{"formula": "palladium diselenide (PdSe₂)", "sg": "Pa-3", "case": "(010) face, 12.7 Å film", "xc": "PBEsol", "surface energy [J/m²]": 0.35}
{"formula": "nickel monoboride (NiB)", "sg": "Cmcm", "case": "(001) face, 7.5 Å film", "xc": "MACE-MPA-0 (machine-learned potential)", "surface energy [J/m²]": 2.82}
{"formula": "GeNi₂Si", "sg": "P2₁", "case": "(001) face, 4.6 Å film", "xc": "PBEsol", "surface energy [J/m²]": 0.88}
{"formula": "orthorhombic platinum monogermanide", "case": "(100) face, 8.6 Å film", "xc": "LDA", "surface energy [J/m²]": 1.69}
{"formula": "scheelite zirconium germanate", "case": "(001) face, 7.9 Å film", "xc": "WC", "remark": "doubtful: it includes the strain energy of another functional's geometry", "surface energy [J/m²]": 1.22}
{"formula": "orthorhombic nickel germanide", "sg": "Pnma", "case": "(010) face, 5.2 Å film", "xc": "PBE+rVV10L", "remark": "doubtful: it includes the strain energy of another functional's geometry", "surface energy [J/m²]": 1.65}
{"formula": "rutile titanium dioxide", "sg": "P4₂/mnm", "case": "(101) face, 12.5 Å film", "xc": "PBE", "surface energy [J/m²]": 0.98, "measured": "TiO2 (rutile, P42/mnm): mean surface energy 2.2 J/m² (calorimetry)"}
{"formula": "beta-yttrium disilicate", "case": "(110) face, 10.7 Å film", "xc": "LDA", "remark": "doubtful: it includes the strain energy of another functional's geometry", "surface energy [J/m²]": 1.36}
{"formula": "In2Al3As5", "sg": "R3m", "case": "(11-20) surface, 8.3 Å film", "xc": "MACE-MPA-0 (machine-learned potential)", "surface energy [J/m²]": 0.50}
{"formula": "Ge₄TaW", "sg": "Cmmm", "case": "(100) face, 7.1 Å film", "xc": "MACE-MPA-0 (machine-learned potential)", "surface energy [J/m²]": 1.34}
{"formula": "NiAs-type vanadium phosphide", "case": "(10-10) face, 5.3 Å film", "xc": "SevenNet-0 (machine-learned potential)", "surface energy [J/m²]": 1.26}
{"formula": "D022 NbPd₃", "case": "(100) face, 5.8 Å film", "xc": "PBE", "remark": "doubtful: it includes the strain energy of another functional's geometry", "surface energy [J/m²]": 2.06}
{"formula": "B₂C₄Li", "sg": "Amm2", "case": "(010) face, 7.9 Å film", "xc": "PBEsol+D3", "remark": "doubtful: it includes the strain energy of another functional's geometry", "surface energy [J/m²]": 4.04}
{"formula": "FePd", "sg": "P63/mmc", "case": "(10-10) surface, 9.3 Å film", "xc": "r2SCAN+rVV10", "remark": "doubtful: it includes the strain energy of another functional's geometry", "surface energy [J/m²]": 1.89}
{"formula": "Bi₂LaLi", "sg": "P4/nmm", "case": "(100) face, 4.5 Å film", "xc": "PET-OMat-S (machine-learned potential)", "surface energy [J/m²]": 0.62}
{"formula": "cobalt aluminide (CoAl)", "sg": "R-3m", "case": "(10-10) face, 6.2 Å film", "xc": "PBEsol", "surface energy [J/m²]": 1.71}